r²SCAN on r²SCAN+rVV10 geometries run on bare amorphous Al2O3, reacted BCl3 (split into BCl2 (on Al and O) and Cl (on Al)), coverage 0.90 per nm² (remark: one small patch, and a learned potential made the glass; other products may be lower) finished: adsorbate-induced VL shift vs. the surface before adsorption = 0.33 eV
r²SCAN on r²SCAN+rVV10 geometries run on (101)-oriented α-cristobalite SiO₂ with surface concentrations of 2.4 × 10¹⁴ OSi(CH3)3/cm² and 2.4 × 10¹⁴ OH/cm², intact adsorbed Zr(NMe2)4, 0.61 nm⁻² coverage (remark: one of several forms of this termination) finished: adsorbate-induced VL shift vs. the surface before adsorption = 0.15 eV
r²SCAN on r²SCAN+rVV10 geometries run on bare monoclinic HfO2(001), reacted AlCl3 (split into AlCl2 (on Hf and O) and Cl (on Hf)), coverage 0.95 per nm² (remark: the surface is metastable, as it has a lower form; other products may be lower) finished: adsorbate-induced VL shift vs. the surface before adsorption = 1.03 eV
r²SCAN on r²SCAN+rVV10 geometries run on hydroxylated monoclinic ZrO2(-111), with 4.5 bridging OH per nm², reacted PCl3 (split into ClP (on O) and 2 × Cl (on Zr)), coverage 0.75 per nm² (remark: other products may be lower) finished: adsorbate-induced VL shift vs. the surface before adsorption = 0.82 eV